When a free-standing (011) film of 16 cation layers cut from polar orthorhombic (Pca21) ZrO2 (polar axis c, bare, faces named by its polarization as cut) is calculated with r²SCAN+rVV10 (remark: this method missed its lab check; the film left that phase as it relaxed, and what it became depends on the search), the Δd_13,14/d_bulk (cation layers counted from the positive-polarization face) is -26.9 %, the Δd_14,15/d_bulk (cation layers counted from the positive-polarization face) is 39.0 % and the Δd_15,16/d_bulk (cation layers counted from the positive-polarization face) is -36.5 %.